formula & system & theory & remark & result \\
\hline
a-SiO$_{2}$ (4.1 OH/nm²) & band of the umbrella of CH3 bonded to Si (mixed with the rock of CH3 bonded to N; 2 modes per cell) at the reacting site before the step O-H* + O-SiMe2(NMe2)* → (O)2SiMe2* + HNMe2 (earlier: SiMe2(NMe2)2 binds at O-H and loses NMe2 as HNMe2), 1.5 nm² surface cell & PBEsol & not checked against measurements; one small patch, and a learned potential made the glass; rough, from few k-points & total in-plane IR intensity per cell (both components added) 70 km/mol \\
underdense amorphous InGaZnO$_{4}$ of density 5.53 g/cm³ & O atom (bonded to 2 In and 1 Ga; 2.82 Å from the defect) at an O vacancy (charge 0; the missing O was bonded to 2 In and 1 Ga; nearest metals In at 1.5 Å, In at 2.0 Å, Ga at 2.9 Å, Ga at 3.2 Å and In at 3.2 Å) & r²SCAN & not checked against measurements; a learned potential made the glass; with the core hole its sign may differ & initial-state ΔBE(O 1s) vs. the O mean in the defect-free film -0.47 eV; ΔE$_{B}$(O 1s, initial state) with respect to the same site in the defect-free cell -0.02 eV \\